compound, symmetry, system, functional, remark, result
PtNi7, #65, +1.6% (001) biaxial strain, PBEsol, -, longest center-to-vertex distance in the Ni coordination polyhedron 2.624 Å; lattice strain perpendicular to the (001) planes -1.995 %
Pd2Co3In2, C2/m, -, MACE-MPA-0 (machine-learned potential), -, volume 15 Å³/atom
Hf2Zr2S7Se, #156, uniaxial [0001] strain of -1%, HSE06+D3, -, computed lowest direct band-gap energy E_dir 1.858 eV; harmonic mean of the directional hole effective masses 0.327 m_0; strain energy 0.276 meV atom⁻¹; uniaxial tensile stress (negative in compression) -0.254 GPa
In5BP4Sb2, #6, -, r2SCANh, -, computed lowest direct band-gap energy E_dir 0.672 eV
La2PdNiPb2, #187, -, PET-OMat-S (machine-learned potential), -, lowest zone-center optical phonon frequency (negative if imaginary) -53.27 cm^-1
Nb4Zn3, #191, -, LDA, -, formation energy per atom -0.2 eV/atom
Al7PSb6, #119, -, N12, without LO-TO splitting, top zone-centre optical mode 379 cm^-1
Zn3CuO, #221, -, PET-OMat-S (machine-learned potential), -, lowest zone-center optical phonon frequency (negative if imaginary) -149.3 cm^-1
Ga3Se2S, #156, -, PET-OMat-S+D3(BJ) (machine-learned potential), -, C44 9.87 GPa; Hill-averaged Poisson ratio 0.240
Ag3In2, #164, -, r²SCAN, -, average DOS within approximately ±0.2 eV of the Fermi level 0.254 states/eV per atom
SrN, #12, "[100], [010] shear strain component = +4.5%", PBEsol, -, average DOS within approximately ±0.2 eV of the Fermi level 0.522 states/eV per atom; strain energy 2.656 meV atom⁻¹; shear stress 0.910 GPa
Cs2BaSrTe2F2, #99, under 3 GPa pressure, evGW0@PBEsol, -, computed energy band gap 2.5 eV
LuInSn2, #129, "[110], [001] shear strain component = +4.5%", HSEsol, -, average DOS within approximately ±0.2 eV of the Fermi level 0.378 states/eV per atom; strain energy 4.646 meV atom⁻¹; shear stress 1.174 GPa
RbMnS2, #119, in the unit cell of RbMnSe2, PBEsol, -, "average DOS within approximately ±0.2 eV of the Fermi level 0.516 states/eV per atom; average electron speed at the Fermi level 2.822 10⁵ m/s; spin polarisation in the vicinity of the Fermi level 99.80 %; maximum local spin moment 3.602 Bohr magnetons; MAE (positive for easy axis) 0.062 meV atom⁻¹; MCA energy density (+ easy axis, − easy plane) 0.368 MJ/m³"
Nb3Cr, #123, -, r²SCAN, -, volume 16 Å³/atom
CoIr3Ge2, #156, -, PET-OMat-S (machine-learned potential), -, C44 62.92 GPa; Hill-averaged Poisson ratio 0.361; longitudinal sound speed in the polycrystalline material 4.346 km s⁻¹; S-wave velocity of the polycrystalline material 2.029 km s⁻¹; elastic Debye temperature θ_D 279.0 K
AgScInAl, #47, uniaxial [010] strain of -1.5%, PBEsol, -, volume 19 Å³/atom
Ru3Co5, #65, -, PET-OMat-S (machine-learned potential), -, G_Hill 124.2 GPa; Hill-averaged Young's modulus 299.2 GPa; Hill-averaged Poisson ratio 0.204; longitudinal sound speed in the polycrystalline material 5.636 km s⁻¹; S-wave velocity of the polycrystalline material 3.437 km s⁻¹; elastic Debye temperature θ_D 496.4 K
PtNb2S4Se2, #12, -, rVV10, -, volume 21 Å³/atom
Hf3TaBi2As2, #156, -, PET-OMAD-S (machine-learned potential), without LO-TO splitting, top zone-centre optical mode 266 cm^-1
Ca3Sc2O6, I4/mmm, -, PBEsol, -, average electron effective mass 1.49 m_0
AgCuNiSn, #47, in the unit cell of AgCuPdSn, PBEsol+DMFT, -, largest persistent d-electron local moment in the paramagnet 0.113 Bohr magnetons; largest equal-time local magnetic moment of any d shell 0.961 Bohr magnetons; ratio of the quasiparticle effective mass to the band mass 1.345
Mo2NbW5, Cmmm, on the lattice of Ta2NbW5, r²SCAN, -, computed energy band gap 0.0 eV
CCl3F3Ge, #12, uniaxial [100] strain of +2%, HSE06+D3, -, computed lowest direct band-gap energy E_dir 6.490 eV